amorphous indium-zinc oxide (1:1 In:Zn), O atom (bonded to 3 In and 1 Zn; to 3 In and 2 Zn without the defect; 3.13 Å from the defect) at an O vacancy (charge +2; the missing O was bonded to 4 In; nearest metals In at 2.1 Å, In at 2.3 Å, In at 2.6 Å, In at 2.7 Å and Zn at 3.0 Å) | r²SCAN (remark: not checked against measurements; a learned potential made the glass; includes a lasting rearrangement of the glass; without the cell's charged background, about 0.2 eV higher per unit of positive charge; with the core hole its sign may differ) | ΔEB(O 1s, initial state) with respect to the pristine-film O average -0.17 eV | O 1s binding energy shift in the initial-state approximation, relative to the same atom without the defect -0.23 eV
amorphous indium gallium zinc oxide with an atomic ratio of In:Ga:Zn = 2:2:1, O atom (bonded to 1 In and 2 Ga; 2.66 Å from the defect) at interstitial H (charge +1; as a hydroxyl; nearest metals In at 2.3 Å, Ga at 2.6 Å, In at 2.6 Å, In at 2.7 Å and Ga at 2.9 Å) | r²SCAN (remark: not checked against measurements; a learned potential made the glass; without the cell's charged background, about 0.2 eV higher per unit of positive charge; with the core hole its sign may differ) | ΔEB(O 1s, initial state) with respect to the pristine-film O average 0.01 eV | O 1s binding energy shift in the initial-state approximation, relative to the same atom without the defect -0.13 eV
amorphous gallium-zinc oxide (1:5 Ga:Zn), O atom (bonded to 4 Zn; 2.78 Å from the defect) at an O vacancy holding one H (charge -1; as H on metal; the missing O was bonded to 4 Zn; nearest metals Zn at 1.4 Å, Zn at 1.6 Å, Zn at 1.8 Å, Zn at 2.2 Å and Zn at 3.6 Å) | r²SCAN (remark: not checked against measurements; a learned potential made the glass; metals trap two of the electrons, and in HSE06 such forms are almost never as stable as charge +1; without the cell's charged background, about 0.2 eV higher per unit of positive charge; with the core hole its sign may differ) | ΔEB(O 1s, initial state) with respect to the pristine-film O average -0.08 eV | O 1s binding energy shift in the initial-state approximation, relative to the same atom without the defect -0.05 eV
amorphous indium-gallium oxide (1:2 In:Ga), O atom (bonded to 3 Ga; 3.00 Å from the defect) at an O vacancy holding two H (charge +2; as one H on metal and a hydroxyl; the missing O was bonded to 1 In and 2 Ga; nearest metals Ga at 1.8 Å, In at 2.1 Å, Ga at 2.2 Å, In at 3.3 Å and Ga at 3.6 Å) | r²SCAN (remark: not checked against measurements; a learned potential made the glass; the structure isn't a minimum in HSE06; without the cell's charged background, about 0.2 eV higher per unit of positive charge; with the core hole its sign may differ) | ΔEB(O 1s, initial state) with respect to the pristine-film O average 0.98 eV | O 1s binding energy shift in the initial-state approximation, relative to the same atom without the defect 0.35 eV
amorphous indium gallium zinc oxide with an atomic ratio of In:Ga:Zn = 3:1:1, O atom (bonded to 1 In and 2 Ga; 3.77 Å from the defect) at interstitial H (charge +1; as a hydroxyl; nearest metals In at 2.6 Å, In at 2.7 Å, In at 2.8 Å, Ga at 2.8 Å and In at 3.0 Å) | r²SCAN (remark: not checked against measurements; a learned potential made the glass; without the cell's charged background, about 0.2 eV higher per unit of positive charge; with the core hole its sign may differ) | ΔEB(O 1s, initial state) with respect to the pristine-film O average 0.25 eV | O 1s binding energy shift in the initial-state approximation, relative to the same atom without the defect 0.03 eV
a-InGaZnO4 cooled at a rate of 270 × 10¹² K/s, O atom (bonded to 1 In, 1 Ga and 1 Zn; 3.67 Å from the defect) at interstitial H (charge -1; as a hydroxyl; nearest metals Ga at 2.4 Å, In at 2.5 Å, Zn at 2.5 Å, In at 2.8 Å and In at 2.8 Å) | r²SCAN (remark: not checked against measurements; a learned potential made the glass; metals trap two of the electrons, and in HSE06 such forms are almost never as stable as charge +1; includes a lasting rearrangement of the glass; without the cell's charged background, about 0.2 eV higher per unit of positive charge; with the core hole its sign may differ) | ΔEB(O 1s, initial state) with respect to the pristine-film O average 0.26 eV | O 1s binding energy shift in the initial-state approximation, relative to the same atom without the defect -0.01 eV
amorphous indium gallium zinc oxide with an atomic ratio of In:Ga:Zn = 5:1:3, O atom (bonded to 4 In; 3.60 Å from the defect) at an O vacancy (charge +2; the missing O was bonded to 3 In; nearest metals In at 2.3 Å, In at 2.6 Å, In at 2.6 Å, Zn at 2.9 Å and In at 2.9 Å) | r²SCAN (remark: not checked against measurements; a learned potential made the glass; without the cell's charged background, about 0.2 eV higher per unit of positive charge; with the core hole its sign may differ) | ΔEB(O 1s, initial state) with respect to the pristine-film O average 0.17 eV | O 1s binding energy shift in the initial-state approximation, relative to the same atom without the defect 0.11 eV
amorphous gallium-zinc oxide (2:1 Ga:Zn), O atom (bonded to 1 Ga and 2 Zn; 3.43 Å from the defect) at an O vacancy (charge +2; the missing O was bonded to 3 Ga; nearest metals Ga at 2.0 Å, Ga at 2.2 Å, Ga at 2.4 Å, Zn at 3.1 Å and Ga at 3.1 Å) | r²SCAN (remark: not checked against measurements; a learned potential made the glass; without the cell's charged background, about 0.2 eV higher per unit of positive charge; with the core hole its sign may differ) | ΔEB(O 1s, initial state) with respect to the pristine-film O average -0.39 eV | O 1s binding energy shift in the initial-state approximation, relative to the same atom without the defect 0.23 eV
amorphous indium-gallium oxide (3:1 In:Ga), O atom (neighbours Ga at 1.91 Å (which has 4 O), In at 2.18 Å (5 O), In at 2.29 Å (6 O), In at 2.36 Å (6 O); 3.76 Å from the defect) at an O vacancy (charge +2; the missing O was bonded to 2 In and 2 Ga; nearest metals In at 2.2 Å, Ga at 2.4 Å, In at 2.5 Å, Ga at 2.6 Å and Ga at 3.4 Å) | r²SCAN (remark: not checked against measurements; a learned potential made the glass; includes a lasting rearrangement of the glass; without the cell's charged background, about 0.2 eV higher per unit of positive charge; with the core hole its sign may differ) | ΔEB(O 1s, initial state) with respect to the pristine-film O average 0.70 eV | O 1s binding energy shift in the initial-state approximation, relative to the same atom without the defect 0.93 eV
amorphous indium gallium zinc oxide with an atomic ratio of In:Ga:Zn = 2:3:1, O atom (bonded to 2 In and 2 Zn; 3.19 Å from the defect) at an O vacancy holding two H (charge 0; as two H on metals; the missing O was bonded to 2 In, 1 Ga and 1 Zn; nearest metals In at 1.8 Å, Ga at 2.1 Å, Zn at 2.4 Å, In at 2.4 Å and In at 3.4 Å) | r²SCAN (remark: not checked against measurements; a learned potential made the glass; with the core hole its sign may differ) | ΔEB(O 1s, initial state) with respect to the pristine-film O average 0.48 eV | O 1s binding energy shift in the initial-state approximation, relative to the same atom without the defect 0.15 eV
amorphous indium gallium zinc oxide with an atomic ratio of In:Ga:Zn = 1:1:2, O atom (bonded to 2 In, 1 Ga and 1 Zn; 3.76 Å from the defect) at interstitial H (charge -1; as H on metal; nearest metals Zn at 1.8 Å, In at 1.9 Å, Zn at 2.9 Å, Ga at 3.0 Å and Zn at 3.2 Å) | r²SCAN (remark: not checked against measurements; a learned potential made the glass; usually not the lowest form at this charge; without the cell's charged background, about 0.2 eV higher per unit of positive charge; with the core hole its sign may differ) | ΔEB(O 1s, initial state) with respect to the pristine-film O average -0.14 eV | O 1s binding energy shift in the initial-state approximation, relative to the same atom without the defect -0.11 eV
amorphous indium gallium zinc oxide with an atomic ratio of In:Ga:Zn = 3:2:1, O atom (bonded to 2 In and 1 Zn; 2.58 Å from the defect) at interstitial H (charge +1; as a hydroxyl; nearest metals In at 2.6 Å, Ga at 2.6 Å, In at 2.8 Å, In at 3.1 Å and In at 3.1 Å) | r²SCAN (remark: not checked against measurements; a learned potential made the glass; includes a lasting rearrangement of the glass; without the cell's charged background, about 0.2 eV higher per unit of positive charge; with the core hole its sign may differ) | ΔEB(O 1s, initial state) with respect to the pristine-film O average -0.25 eV | O 1s binding energy shift in the initial-state approximation, relative to the same atom without the defect -0.28 eV
amorphous In-Zn oxide (In:Zn = 5:1), O atom (bonded to 4 In; 3.63 Å from the defect) at interstitial H (charge -1; as H on metal; nearest metals In at 2.0 Å, In at 2.0 Å, In at 2.7 Å, In at 3.1 Å and In at 3.2 Å) | r²SCAN (remark: not checked against measurements; a learned potential made the glass; usually not the lowest form at this charge; includes a lasting rearrangement of the glass; without the cell's charged background, about 0.2 eV higher per unit of positive charge; with the core hole its sign may differ) | ΔEB(O 1s, initial state) with respect to the pristine-film O average 0.20 eV | O 1s binding energy shift in the initial-state approximation, relative to the same atom without the defect -0.05 eV
amorphous indium gallium zinc oxide with an atomic ratio of In:Ga:Zn = 1:1:4, O atom (bonded to 1 In, 1 Ga and 2 Zn; 3.22 Å from the defect) at interstitial H (charge -1; as H on metal; nearest metals Zn at 1.7 Å, In at 1.8 Å, Zn at 2.6 Å, Ga at 3.2 Å and Zn at 3.2 Å) | r²SCAN (remark: not checked against measurements; a learned potential made the glass; usually not the lowest form at this charge; without the cell's charged background, about 0.2 eV higher per unit of positive charge; with the core hole its sign may differ) | ΔEB(O 1s, initial state) with respect to the pristine-film O average 0.50 eV | O 1s binding energy shift in the initial-state approximation, relative to the same atom without the defect 0.13 eV
amorphous indium-zinc oxide (1:3 In:Zn), O atom (bonded to 1 In and 3 Zn; 2.74 Å from the defect) at interstitial H (charge +1; as a hydroxyl; nearest metals Zn at 2.5 Å, Zn at 2.5 Å, Zn at 2.6 Å, Zn at 2.6 Å and Zn at 2.6 Å) | r²SCAN (remark: not checked against measurements; a learned potential made the glass; includes a lasting rearrangement of the glass; without the cell's charged background, about 0.2 eV higher per unit of positive charge; with the core hole its sign may differ) | ΔEB(O 1s, initial state) with respect to the pristine-film O average 0.15 eV | O 1s binding energy shift in the initial-state approximation, relative to the same atom without the defect 0.19 eV
amorphous In-Ga oxide (In:Ga = 1:5), O atom (bonded to 3 Ga; to 1 In and 2 Ga without the defect; 2.70 Å from the defect) at interstitial H (charge -1; as a hydroxyl; nearest metals Ga at 2.4 Å, Ga at 2.7 Å, In at 2.7 Å, Ga at 2.9 Å and Ga at 3.6 Å) | r²SCAN (remark: not checked against measurements; a learned potential made the glass; metals trap two of the electrons, and in HSE06 such forms are almost never as stable as charge +1; includes a lasting rearrangement of the glass; without the cell's charged background, about 0.2 eV higher per unit of positive charge; with the core hole its sign may differ) | ΔEB(O 1s, initial state) with respect to the pristine-film O average -0.47 eV | O 1s binding energy shift in the initial-state approximation, relative to the same atom without the defect -0.42 eV
amorphous indium gallium zinc oxide with an atomic ratio of In:Ga:Zn = 4:2:3, O atom (bonded to 2 In and 1 Ga; 3.39 Å from the defect) at an O vacancy (charge 0; the missing O was bonded to 1 In and 2 Ga; nearest metals Ga at 1.5 Å, In at 1.7 Å, Ga at 2.9 Å, In at 3.0 Å and Zn at 3.2 Å) | r²SCAN (remark: not checked against measurements; a learned potential made the glass; with the core hole its sign may differ) | ΔEB(O 1s, initial state) with respect to the pristine-film O average 0.07 eV | O 1s binding energy shift in the initial-state approximation, relative to the same atom without the defect -0.20 eV
amorphous form of In2O3, O atom (bonded to 4 In; 3.73 Å from the defect) at an O vacancy holding two H (charge 0; as two H on metals; the missing O was bonded to 4 In; nearest metals In at 2.0 Å, In at 2.2 Å, In at 2.3 Å, In at 2.6 Å and In at 3.7 Å) | r²SCAN (remark: not checked against measurements; a learned potential made the glass; with the core hole its sign may differ) | ΔEB(O 1s, initial state) with respect to the pristine-film O average 0.26 eV | O 1s binding energy shift in the initial-state approximation, relative to the same atom without the defect 0.05 eV
amorphous gallium-zinc oxide (5:1 Ga:Zn), O atom (bonded to 3 Ga; 4.00 Å from the defect) at interstitial H (charge -1; as H on metal; nearest metals Ga at 1.6 Å, Ga at 2.4 Å, Ga at 2.9 Å, Ga at 3.0 Å and Zn at 3.1 Å) | r²SCAN (remark: not checked against measurements; a learned potential made the glass; usually not the lowest form at this charge; without the cell's charged background, about 0.2 eV higher per unit of positive charge; with the core hole its sign may differ) | ΔEB(O 1s, initial state) with respect to the pristine-film O average -0.36 eV | O 1s binding energy shift in the initial-state approximation, relative to the same atom without the defect -0.10 eV
amorphous In-Ga-Zn oxide (In:Ga:Zn = 1:3:6), O atom (bonded to 1 Ga and 2 Zn; 3.01 Å from the defect) at an O vacancy (charge +2; the missing O was bonded to 1 Ga and 3 Zn; nearest metals Ga at 2.1 Å, Zn at 2.4 Å, Zn at 2.4 Å, Zn at 2.6 Å and Zn at 2.9 Å) | r²SCAN (remark: not checked against measurements; a learned potential made the glass; includes a lasting rearrangement of the glass; without the cell's charged background, about 0.2 eV higher per unit of positive charge; with the core hole its sign may differ) | ΔEB(O 1s, initial state) with respect to the pristine-film O average 0.08 eV | O 1s binding energy shift in the initial-state approximation, relative to the same atom without the defect 0.15 eV
amorphous indium gallium zinc oxide with an atomic ratio of In:Ga:Zn = 3:1:2, O atom (neighbours Ga at 1.84 Å (which has 4 O), Ga at 2.05 Å (5 O), Zn at 2.07 Å (5 O), In at 2.30 Å (4 O); 2.94 Å from the defect) at interstitial H (charge -1; as H on metal; nearest metals In at 1.7 Å, Ga at 2.9 Å, In at 3.0 Å, In at 3.4 Å and In at 3.4 Å) | r²SCAN (remark: not checked against measurements; a learned potential made the glass; usually not the lowest form at this charge; without the cell's charged background, about 0.2 eV higher per unit of positive charge; with the core hole its sign may differ) | ΔEB(O 1s, initial state) with respect to the pristine-film O average -0.01 eV | O 1s binding energy shift in the initial-state approximation, relative to the same atom without the defect -0.41 eV
amorphous indium-zinc oxide (1:2 In:Zn), O atom (bonded to 2 In and 1 Zn; to 3 In and 1 Zn without the defect; 2.12 Å from the defect) at an O vacancy (charge +2; the missing O was bonded to 3 In and 2 Zn; nearest metals Zn at 2.2 Å, In at 2.4 Å, In at 2.4 Å, Zn at 2.4 Å and In at 2.6 Å) | r²SCAN (remark: not checked against measurements; a learned potential made the glass; without the cell's charged background, about 0.2 eV higher per unit of positive charge; with the core hole its sign may differ) | ΔEB(O 1s, initial state) with respect to the pristine-film O average 0.33 eV | O 1s binding energy shift in the initial-state approximation, relative to the same atom without the defect 0.41 eV
amorphous indium-zinc oxide (2:1 In:Zn), O atom (bonded to 2 In and 2 Zn; 3.98 Å from the defect) at an O vacancy holding two H (charge +2; as one H on metal and a hydroxyl; the missing O was bonded to 2 In and 2 Zn; nearest metals In at 2.0 Å, Zn at 2.1 Å, In at 2.7 Å, Zn at 3.3 Å and Zn at 3.4 Å) | r²SCAN (remark: not checked against measurements; a learned potential made the glass; without the cell's charged background, about 0.2 eV higher per unit of positive charge; with the core hole its sign may differ) | ΔEB(O 1s, initial state) with respect to the pristine-film O average 0.34 eV | O 1s binding energy shift in the initial-state approximation, relative to the same atom without the defect 0.10 eV
amorphous indium gallium zinc oxide with an atomic ratio of In:Ga:Zn = 5:1:6, O atom (bonded to 1 In, 1 Ga and 1 Zn; 3.07 Å from the defect) at an O vacancy (charge 0; the missing O was bonded to 1 In, 1 Ga and 2 Zn; nearest metals Ga at 1.7 Å, In at 1.8 Å, Zn at 1.9 Å, Zn at 2.8 Å and Zn at 2.9 Å) | r²SCAN (remark: not checked against measurements; a learned potential made the glass; with the core hole its sign may differ) | ΔEB(O 1s, initial state) with respect to the pristine-film O average -0.25 eV | O 1s binding energy shift in the initial-state approximation, relative to the same atom without the defect -0.05 eV
amorphous indium-gallium oxide (1:1 In:Ga), O atom (bonded to 1 In and 2 Ga; 3.14 Å from the defect) at interstitial H (charge -1; as H on metal; nearest metals Ga at 1.6 Å, Ga at 2.5 Å, Ga at 2.5 Å, In at 2.9 Å and Ga at 3.2 Å) | r²SCAN (remark: not checked against measurements; a learned potential made the glass; usually not the lowest form at this charge; without the cell's charged background, about 0.2 eV higher per unit of positive charge; with the core hole its sign may differ) | ΔEB(O 1s, initial state) with respect to the pristine-film O average 0.04 eV | O 1s binding energy shift in the initial-state approximation, relative to the same atom without the defect 0.07 eV
amorphous indium-gallium oxide (2:1 In:Ga), O atom (bonded to 4 In; 3.00 Å from the defect) at interstitial H (charge +1; as a hydroxyl; nearest metals In at 2.4 Å, In at 2.6 Å, In at 2.7 Å, In at 2.7 Å and Ga at 2.9 Å) | r²SCAN (remark: not checked against measurements; a learned potential made the glass; without the cell's charged background, about 0.2 eV higher per unit of positive charge; with the core hole its sign may differ) | ΔEB(O 1s, initial state) with respect to the pristine-film O average -0.21 eV | O 1s binding energy shift in the initial-state approximation, relative to the same atom without the defect 0.08 eV
amorphous form of Ga2O3, O atom (neighbours Ga at 1.83 Å (which has 4 O), Ga at 1.91 Å (5 O), Ga at 1.94 Å (5 O)), defect-free, melt-quenched sample 3 | r²SCAN (remark: not checked against measurements; a learned potential made the glass) | ΔEB(O 1s, initial state) with respect to the pristine-film O average -0.19 eV
amorphous indium gallium zinc oxide with an atomic ratio of In:Ga:Zn = 2:1:3, O atom (bonded to 2 In and 2 Zn; 2.63 Å from the defect) at interstitial H (charge -1; as H on metal; nearest metals In at 1.8 Å, In at 2.5 Å, In at 2.9 Å, In at 3.2 Å and Zn at 3.3 Å) | r²SCAN (remark: not checked against measurements; a learned potential made the glass; usually not the lowest form at this charge; without the cell's charged background, about 0.2 eV higher per unit of positive charge; with the core hole its sign may differ) | ΔEB(O 1s, initial state) with respect to the pristine-film O average -0.05 eV | O 1s binding energy shift in the initial-state approximation, relative to the same atom without the defect -0.13 eV
amorphous indium gallium zinc oxide with an atomic ratio of In:Ga:Zn = 2:1:1, O atom (bonded to 3 In and 1 Zn; 3.88 Å from the defect) at an O vacancy (charge +2; the missing O was bonded to 2 In and 2 Zn; nearest metals Zn at 2.2 Å, Zn at 2.4 Å, In at 2.5 Å, In at 2.7 Å and Ga at 2.9 Å) | r²SCAN (remark: not checked against measurements; a learned potential made the glass; includes a lasting rearrangement of the glass; without the cell's charged background, about 0.2 eV higher per unit of positive charge; with the core hole its sign may differ) | ΔEB(O 1s, initial state) with respect to the pristine-film O average -0.01 eV | O 1s binding energy shift in the initial-state approximation, relative to the same atom without the defect 0.18 eV
amorphous indium gallium zinc oxide with an atomic ratio of In:Ga:Zn = 1:2:1, O atom (bonded to 1 In, 1 Ga and 1 Zn; 3.78 Å from the defect) at an O vacancy holding one H (charge +1; as H on metal; the missing O was bonded to 3 Ga; nearest metals Ga at 1.9 Å, Ga at 2.3 Å, Ga at 2.3 Å, Zn at 2.5 Å and Ga at 3.4 Å) | r²SCAN (remark: not checked against measurements; a learned potential made the glass; without the cell's charged background, about 0.2 eV higher per unit of positive charge; with the core hole its sign may differ) | ΔEB(O 1s, initial state) with respect to the pristine-film O average 0.10 eV | O 1s binding energy shift in the initial-state approximation, relative to the same atom without the defect 0.07 eV